Calculated properties

When As1 P3 Sn2 Zn2 in No. 5 (biaxial ε∥ = -1%, (010) plane) is calculated with GLLB-SC, the electron effective mass m* is 0.08 m_0.

When Sc2GaAlO6 in P-6m2 is calculated with DFT (PBEsol), the electron effective mass m* is 0.54 m_0.